Calculated properties

MoRh3Al2 (P4/mmm, no. 123), (1 1 0)-oriented surface, 8.1 Å thick layer | WC | mean density of states in a window of roughly ±0.2 eV centred on E_F: 0.644 states/eV per atom
NiCuZnAl (F-43m, no. 216) | PBEsol | mean density of states in a window of roughly ±0.2 eV centred on E_F: 0.329 states/eV per atom | average v_F: 9.244 10⁵ m/s | VRH shear modulus G: 52.38 GPa | Young's modulus (Voigt–Reuss–Hill average): 141.0 GPa | single-crystal elastic constant C11: 173.0 GPa | single-crystal elastic constant C12: 143.0 GPa
CaYPt2 (Fm-3m, no. 225), (1 1 0)-oriented surface, 4.9 Å thick layer | TM (remark: doubtful) | mean density of states in a window of roughly ±0.2 eV centred on E_F: 0.693 states/eV per atom
TaNb2Mo2Si10 (Fmmm, no. 69), (0 1 0)-oriented surface, 8.0 Å thick layer | r²SCAN+D3(BJ) | mean density of states in a window of roughly ±0.2 eV centred on E_F: 0.398 states/eV per atom
PdAuSn (I4mm, no. 107), (1 1 0)-oriented surface, 10.0 Å thick layer | LDA | mean density of states in a window of roughly ±0.2 eV centred on E_F: 0.285 states/eV per atom
URuB4 (Cmmm, no. 65), (0 1 0)-oriented surface, 9.3 Å thick layer | HISS | mean density of states in a window of roughly ±0.2 eV centred on E_F: 0.207 states/eV per atom
MgSc2Au2 (P4/mbm, no. 127) | r²SCAN+D3(BJ) | mean density of states in a window of roughly ±0.2 eV centred on E_F: 0.751 states/eV per atom
LaAu2In2 (I4/mmm, no. 139) | SOGGA | mean density of states in a window of roughly ±0.2 eV centred on E_F: 0.539 states/eV per atom
Sr2P (R-3m), (11-20) surface, 4.5 Å film | vdW-DF | mean density of states in a window of roughly ±0.2 eV centred on E_F: 0.537 states/eV per atom
CrRh2 (I4/mmm, no. 139), (1 1 0)-oriented surface, 9.4 Å thick layer | vdW-DF-C09 | mean density of states in a window of roughly ±0.2 eV centred on E_F: 1.139 states/eV per atom
Sn3Sb2As (I4/mmm, no. 139) | PBEsol | mean density of states in a window of roughly ±0.2 eV centred on E_F: 0.443 states/eV per atom | VRH shear modulus G: 30.23 GPa | Young's modulus (Voigt–Reuss–Hill average): 78.11 GPa | single-crystal elastic constant C11: 102.4 GPa | single-crystal elastic constant C12: 63.21 GPa | single-crystal elastic constant C13: 22.18 GPa
Sc3Ru3BP2 (P-62m, no. 189), (10-10)-oriented surface, 16.9 Å thick layer | r²SCAN | mean density of states in a window of roughly ±0.2 eV centred on E_F: 0.359 states/eV per atom
PtNi8 (I4/mmm, no. 139) | r²SCAN | mean density of states in a window of roughly ±0.2 eV centred on E_F: 1.240 states/eV per atom | spin polarisation near the Fermi level: -77.07 % | VRH shear modulus G: 101.9 GPa | Young's modulus (Voigt–Reuss–Hill average): 265.2 GPa | single-crystal elastic constant C11: 381.1 GPa | single-crystal elastic constant C12: 108.0 GPa
Zr5CN4 (Immm) | PBEsol | mean density of states in a window of roughly ±0.2 eV centred on E_F: 0.312 states/eV per atom | VRH shear modulus G: 166.4 GPa | Young's modulus (Voigt–Reuss–Hill average): 412.2 GPa | Poisson's ratio from the Hill-averaged bulk and shear moduli: 0.239 | isotropic aggregate V_P: 8.170 km/s | transverse elastic wave velocity in the polycrystal: 4.786 km/s
WMoAl2 (P4mm), (110) surface, 9.1 Å film | PBEsol | mean density of states in a window of roughly ±0.2 eV centred on E_F: 0.512 states/eV per atom
MnCr2TaO8 (Cmmm, no. 65), (1 0 0)-oriented surface, 9.5 Å thick layer | PBEsol (remark: not the ground state) | mean density of states in a window of roughly ±0.2 eV centred on E_F: 0.399 states/eV per atom | spin polarisation near the Fermi level: 96.28 % | largest on-site spin moment: 3.288 Bohr magnetons